{"compound": "Li4CaW3O12", "space_group": "P2/c, no. 13", "method": "PBEsol", "density [g/cm³]": 6.23, "energy above competing phases [meV/atom]": 19}
{"compound": "NiSn", "space_group": "P6/mmm, no. 191", "method": "r2SCAN", "density [g/cm³]": 8.64, "energy above competing phases [meV/atom]": 38, "cohesive energy [eV/atom]": 4.13, "states at Fermi level [per eV per atom]": 0.61}
{"compound": "strontium silicofluoride (SrSiF6)", "space_group": "R-3, no. 148", "method": "r2SCAN", "density [g/cm³]": 4.12, "energy above competing phases [meV/atom]": -107}
{"compound": "Sr2HfGeO6", "space_group": "I4/m, no. 87", "method": "r2SCAN", "density [g/cm³]": 7.05, "energy above competing phases [meV/atom]": 7, "cohesive energy [eV/atom]": 6.17}
{"compound": "Ba2Gd5Te7", "space_group": "I4/mmm, no. 139", "method": "r2SCAN", "density [g/cm³]": 6.87, "energy above competing phases [meV/atom]": 122, "cohesive energy [eV/atom]": 4.49, "states at Fermi level [per eV per atom]": 0.61}
{"compound": "Ba8O(O2)7", "space_group": "P4/nmm, no. 129", "method": "r2SCAN", "density [g/cm³]": 5.67, "energy above competing phases [meV/atom]": 5, "cohesive energy [eV/atom]": 4.70}
{"compound": "Re6C3N", "space_group": "P-6m2, no. 187", "system": "spin-unpolarized", "method": "r2SCAN", "density [g/cm³]": 17.39, "cohesive energy [eV/atom]": 7.31, "states at Fermi level [per eV per atom]": 0.287}
{"compound": "rhodium(III) fluoride (RhF3)", "space_group": "Pm-3m, no. 221", "system": "spin-unpolarized", "method": "r2SCAN", "density [g/cm³]": 4.32, "cohesive energy [eV/atom]": 3.61, "states at Fermi level [per eV per atom]": 0.638}
{"compound": "TiW3", "space_group": "Immm, no. 71", "method": "r2SCAN", "density [g/cm³]": 15.71, "energy above competing phases [meV/atom]": 23, "cohesive energy [eV/atom]": 7.20, "states at Fermi level [per eV per atom]": 0.74}
{"compound": "LiMg2ZnInO5", "space_group": "Cm, no. 8", "method": "r2SCAN", "density [g/cm³]": 5.30, "energy above competing phases [meV/atom]": 36}
{"compound": "orthorhombic MgB12C2", "method": "r²SCAN+rVV10", "density [g/cm³]": 2.73, "energy above competing phases [meV/atom]": -40, "cohesive energy [eV/atom]": 6.39}
{"compound": "K7YIrTa7O24", "space_group": "P1, no. 1", "method": "r²SCANh", "density [g/cm³]": 7.28}
{"compound": "Ca3Cd8", "space_group": "Immm", "method": "r2SCAN", "density [g/cm³]": 6.17, "energy above competing phases [meV/atom]": 15, "cohesive energy [eV/atom]": 1.66, "states at Fermi level [per eV per atom]": 0.48}
{"compound": "Mn2Fe5AuN7", "space_group": "R3m", "method": "r2SCAN", "density [g/cm³]": 7.65, "cohesive energy [eV/atom]": 4.55, "states at Fermi level [per eV per atom]": 0.451}
{"compound": "SrPb4Bi5Cu5O10Se5", "space_group": "P4/n, no. 85", "method": "r²SCAN+rVV10", "density [g/cm³]": 8.72, "cohesive energy [eV/atom]": 4.02}
{"compound": "Ba2HfSnO6", "space_group": "Fm-3m, no. 225", "method": "r2SCAN", "density [g/cm³]": 7.74, "energy above competing phases [meV/atom]": -8, "cohesive energy [eV/atom]": 6.14}
{"compound": "vanadium(II) sulfide (VS)", "space_group": "P63/mmc, no. 194", "method": "r²SCAN+rVV10", "density [g/cm³]": 4.46, "energy above competing phases [meV/atom]": -95, "cohesive energy [eV/atom]": 5.34, "measured": "density = 4.89 g/cm³ (hexagonal, theoretical density)"}
{"compound": "AgZn3GaS5", "space_group": "P1, no. 1", "method": "r2SCAN", "density [g/cm³]": 4.36, "energy above competing phases [meV/atom]": 13, "cohesive energy [eV/atom]": 3.32}
{"compound": "Zr16Nb3N19", "space_group": "R-3, no. 148", "method": "r2SCAN", "density [g/cm³]": 7.39, "energy above competing phases [meV/atom]": 47, "cohesive energy [eV/atom]": 7.11, "states at Fermi level [per eV per atom]": 0.33}
{"compound": "silver orthomolybdate (Ag2MoO4)", "space_group": "Fd-3m, no. 227", "method": "r²SCAN+rVV10", "density [g/cm³]": 6.32, "energy above competing phases [meV/atom]": -17, "cohesive energy [eV/atom]": 4.72, "measured": "density = 6.179 g/cm³ (spinel (H1_1))"}
{"compound": "Pt5Cu2Si", "space_group": "Pbam, no. 55", "method": "r2SCAN", "density [g/cm³]": 16.80, "energy above competing phases [meV/atom]": 34, "cohesive energy [eV/atom]": 5.47, "states at Fermi level [per eV per atom]": 0.56}
{"compound": "NaSmS2", "space_group": "I41/amd, no. 141", "method": "r²SCAN+rVV10", "density [g/cm³]": 4.28}
{"compound": "Li2Cu2HgZnSnSiS8", "space_group": "P2, no. 3", "method": "r2SCAN", "density [g/cm³]": 4.13, "energy above competing phases [meV/atom]": 16, "cohesive energy [eV/atom]": 3.55}
{"compound": "AuVO3", "space_group": "Pnna", "method": "r²SCAN+U", "density [g/cm³]": 4.83, "energy above competing phases [meV/atom]": 94}